Calculated properties

slab model of the orthorhombic Pca21 HfO2 (111) surface (free-standing, 5 cation layers), polar axis c, 1×2 cell, with 1 × (OH⁻ added on the positive face and H⁺ added on the negative face) per 90 Å² cell by r2SCAN+rVV10 (remark: not checked against measurements) => ⟨dM–O⟩ for μ_2-O at the positive polar surface 2.01 Å, mean Bader partial charge on oxygen atoms bridging 2 cations at the face toward which the polarization points -1.28 e, ⟨dM–O⟩ for μ_3-O at the positive polar surface 2.16 Å, mean Bader partial charge on oxygen atoms bridging 3 cations at the face toward which the polarization points -1.33 e, ⟨dM–O⟩ for μ_4-O at the positive polar surface 2.18 Å, mean Bader partial charge on oxygen atoms bridging 4 cations at the face toward which the polarization points -1.34 e
Sn + Lu system (two neutral atoms in free space), lowest electronic state found by scalar-relativistic r2SCAN => E_HOMO at R = 2.6 Å -3.94 eV
dried amorphous SiO2, with strained, exposed Si and 1.4 free OH per nm², reaction GeCl4 → GeCl3* + Cl* (opening one of the surface's Si-O bonds), 1.45 nm² cell by rev-vdW-DF2//r2SCAN+rVV10 (remark: r2SCAN+rVV10 missed its lab check on barriers; one patch of a glass that a learned potential made; the slab has a lower form) => activation barrier relative to the adsorbed state 0.48 eV, ETS relative to the separated reactants -0.01 eV
the reaction cyclo[CCCCHCH(O)CH]* → cyclo[CCCCCH(O)CH]* + H* on Mo(110) by harmonic transition-state theory on rev-vdW-DF2 (remark: this method missed its lab check on barriers) => log10 of the forward rate constant in s⁻¹ at 200 °C 6.4, log10 of the forward rate constant in s⁻¹ at 300 °C 7.5, log10 of the forward rate constant in s⁻¹ at 400 °C 8.4, log10 of the reverse rate constant in s⁻¹ at 300 °C, per site at unit coverages 5.0